DFT results

Calculations on the reaction Si-CH3 + HF → Si-F + CH4 of one molecule with one Si-CH3 bond in Si$_{40}$C$_{44}$H$_{60}$ model of a-SiC:H at 42 at% H (at one 1.89 Å bond picked for a low product, with the attacked Si bonded to 4 C, and the leaving C to 3 H and 1 Si at angles of 104°, 109° and 122° to the bond) with r2SCAN+rVV10 (remark: this method missed its lab check on reaction energies; the glass is a bond-switching model) yield a Δ$_r$G at 25 °C and gas partial pressures of 1 bar each, with the by-product released as a gas of -1.84 eV, a Δ$_r$G at 400 °C and gas partial pressures of 1 bar each, with the by-product released as a gas of -1.82 eV and a Δ$_r$G at 900 °C and gas partial pressures of 1 bar each, with the by-product released as a gas of -1.76 eV.